{"formula": "Zn2FeO4", "sg": "C2/c", "xc": "r2SCAN+U", "largest site-resolved magnetic moment [Bohr magnetons]": 3.36, "μ_0M_s [T]": 0.00, "energy advantage of parallel spin alignment over the best alternative arrangement [meV per magnetic atom]": -17}
{"formula": "CrMnLiBr₆", "sg": "No. 146", "xc": "DFT (r2SCAN)", "largest site-resolved magnetic moment [Bohr magnetons]": 4.45, "μ_0M_s [T]": 0.00, "energy advantage of parallel spin alignment over the best alternative arrangement [meV per magnetic atom]": -7}
{"formula": "NiFeO(AsO4)", "sg": "P-1", "xc": "r2SCAN+U", "largest site-resolved magnetic moment [Bohr magnetons]": 3.97, "μ_0M_s [T]": 0.40, "energy advantage of parallel spin alignment over the best alternative arrangement [meV per magnetic atom]": -31}
{"formula": "Be₂IrCo₃Ti₂", "sg": "No. 224", "xc": "DFT (r2SCAN)", "remark": "the magnetic order is undecided", "largest site-resolved magnetic moment [Bohr magnetons]": 0.74, "μ_0M_s [T]": 0.00, "absolute DOS spin polarization at EF [%]": 0.0, "energy advantage of parallel spin alignment over the best alternative arrangement [meV per magnetic atom]": -4}